Computed values

SCAN+rVV10 predicts that FeAuNi (I4mm) has a net magnetic moment of 1.26 μB per atom.

PET-OMAD-S (machine-learned potential) predicts that La2Pd2GaAs (P-6m2, no. 187) (remark: without LO-TO splitting) has a highest zone-center phonon frequency of 200 cm⁻¹.

HSE06 gives Mg2CdSc6Zn3 (Cmmm, no. 65) a calculated band gap of 0.00 eV.

r2SCAN gives La2AuZnSi2 (P-6m2, no. 187) an elastic constant C33 of 113.3 GPa, an elastic constant C44 of 48.78 GPa, a Poisson's ratio (Hill average) of 0.270, a longitudinal speed of sound in a polycrystal of 4.584 km/s, a transverse speed of sound in a polycrystal of 2.573 km/s and an elastic Debye temperature of 299.1 K.